DFT results

3C-SiC (F-43m) (+1% biaxial strain in the (111) plane) was studied in Tersoff (force field), where its energy relative to the unstrained cell equals 3.756 meV/atom and its mean in-plane stress, positive in tension equals 5.704 GPa.
Within SevenNet-l3i5 (machine-learned potential), Al4MgZnO8 (F-43m) (-1% biaxial strain in the (111) plane) is found to have an energy relative to the unstrained cell of 2.536 meV/atom and a mean in-plane stress, positive in tension of -4.226 GPa.